Simulation summary

crystal; system; functional; remark; result
Rh deposition on the (111) face of Rh via thermal ALD half-cycles of Rh(acac)3 and SiH4; doses: 10 Pa for 2 s then 100 Pa for 10 s, with 5 s purges, acac: acetylacetonate; a mean-field microkinetic model on RPBE//rev-vdW-DF2 (worse than guessing on published processes); "this model missed its lab check; the model has no sink for the precursor's carbon, so any that stays limits growth; no growth of Rh, with solid Rh3Si4 favoured; that may be false, as this functional puts deposition too far uphill"; net number of Rh atoms deposited per unit area per cycle at 100 °C 0.00 atoms/nm²
thermal ALD of RhSi on silicon-terminated RhSi(011) (MnP structure type, b < a < c) with RhCl3 as the precursor followed by SiH2I2 as the co-reactant; doses: 10 Pa for 2 s then 100 Pa for 10 s, with 5 s purges; a mean-field microkinetic model on r2SCAN+rVV10//rev-vdW-DF2 (worse than guessing on published processes); "this model missed its lab check; growth from the precursor alone may be false; saturation is unsure, as dense layers rebuild the surface; unlimited, CVD-like growth from an endless supply of gas, off the film's composition"; "net number of Rh atoms deposited per unit area per cycle at 300 °C 26 atoms/nm²; net number of Si atoms deposited per unit area per cycle at 300 °C 0.0070 atoms/nm²; net number of Rh atoms deposited per unit area per cycle at 400 °C 1200 atoms/nm²; net number of Si atoms deposited per unit area per cycle at 400 °C 6.7 atoms/nm²"